Calculated properties

[r2SCAN+rVV10] HBr adsorbed on GaN(10-10), with one F on each top Ga and one H on each top N, coverage 1.01 per nm², intact (remark: not checked against measurements): ΔE_ads (negative means binding) = -0.49 eV
[r2SCAN with a full core hole] a-In–Ga–Zn–O with cation ratio In:Ga:Zn = 1:4:1, O atom (neighbours Ga at 1.83 Å (which has 4 O), Ga at 1.89 Å (4 O), Ga at 1.92 Å (4 O); 2.22 Å from the defect) at an O vacancy (charge +2; the missing O was bonded to 3 Ga; nearest metals Ga at 2.0 Å, Ga at 2.1 Å, Ga at 2.2 Å, Ga at 2.9 Å and Ga at 3.5 Å), spectral broadening 1 eV, measured ZnO peak used as the energy calibration standard (remark: such values missed their lab check; a learned potential made the glass; includes a lasting rearrangement of the glass): leading-edge position of the O K-edge XAS at σ_abs = 0.25 Mb = 532.77 eV, centroid energy of the O K-edge absorption spectrum between 528 and 548 eV = 539.05 eV, energy position of peak 1 of 3 in the O K-edge X-ray absorption near-edge structure = 534.3 eV, hν at the 2nd of 3 O K-edge absorption maxima = 540.3 eV, energy of the 3rd of 3 absorption maxima at the oxygen K edge = 543.8 eV